Computed values

Within r²SCAN, CdCu2GeTeS3 in Cm, No. 8 is found to have an average ion-clamped dielectric constant of 9.58.

Ba7SrTi8O24 in I4mm was studied in r²SCAN, where its average ion-clamped dielectric constant equals 5.46.

Within r²SCAN, PdNdKO3 in C2/m, No. 12 is found to have an average ion-clamped dielectric constant of 5.10, a ⟨ε_static⟩ of 12.8, an average polar phonon energy of 46 meV and an average phonon energy of 33 meV.

Within r²SCAN, Ba2ZnO3 in C2/c is found to have an average ion-clamped dielectric constant of 4.00, a ⟨ε_static⟩ of 18.7, an average polar phonon energy of 49 meV and an average phonon energy of 28 meV.

GaInAg2Te2Se2 in C2, No. 5 was studied in r²SCAN+rVV10 and r²SCAN, where its average ion-clamped dielectric constant equals 8.92.

Within r²SCAN, tetragonal strontium titanium trioxide in I4/mcm, No. 140 is found to have an average ion-clamped dielectric constant of 5.60, an average polar phonon energy of 87 meV and an average phonon energy of 40 meV. Experimentally, SrTiO3 (Pm-3m) has an electronic permittivity of 6.2 (from n squared).

In5As3S3 in Pmm2, No. 25 was studied in r²SCAN+rVV10 and r²SCAN, where its average ion-clamped dielectric constant equals 8.14.

Within r²SCAN, BaCuTeF in P4/nmm is found to have an average ion-clamped dielectric constant of 6.14.

AgCuCdSiTe4 in I-4 was studied in r²SCAN+rVV10 and r²SCAN, where its average ion-clamped dielectric constant equals 10.27.

LuGG in Ia-3d, No. 230 was studied in r²SCAN, where its average ion-clamped dielectric constant equals 3.88.

Within r²SCAN, B-ditantalum pentoxide in C2/c, No. 15 is found to have an average ion-clamped dielectric constant of 5.10, a ⟨ε_static⟩ of 30.4, an average polar phonon energy of 86 meV and an average phonon energy of 48 meV. In the lab, Ta2O5 (phase not stated) shows an electronic permittivity of 4.84 (refractive index squared) and a static permittivity of 25 (298 K, approximate).

Bi4Te3Se3 in Cm, No. 8 was studied in r²SCAN+rVV10 and r²SCAN, where its average ion-clamped dielectric constant equals 19.04.